Calculated properties

Crystal, System, Theory, Remark, Anisotropic hyperfine constant b of ⁹³Nb (A∥ = a + 2b) [MHz]
baddeleyite-type hafnium dioxide, "(Nb_Hf–Mg_Hf) defect complex, charge -2, spin 1/2, about C1 symmetry, nucleus: Nb with 7 O at 1.92 to 2.31 Å, part of the defect and with the most spin", r²SCAN on HSE06 geometries, "transition-metal guests' couplings missed their lab check; the orbital term is left out, and may be large; in a test radical the isotropic part was over 25% off the all-electron value", 102
4H-carborundum, "point defect Nb_Si, 4H polytype, charge 0, spin 1/2, on the quasi-cubic site of Si, about C1 symmetry, nucleus: Nb with 4 C at 2.02 to 2.12 Å, part of the defect and with the most spin", DD-PBE0 on HSE06 geometries, "transition-metal guests' couplings missed their lab check; not fully relaxed; the orbital term is left out, and may be large", -71.3
m-zirconium oxide, "(Nb_Zr–Hf_Zr) defect complex, charge -1, spin 1, about C1 symmetry, nucleus: Nb with 7 O at 2.11 to 2.28 Å, part of the defect and with the most spin", HSE, "transition-metal guests' couplings missed their lab check; the orbital term is left out, and may be large", 25.2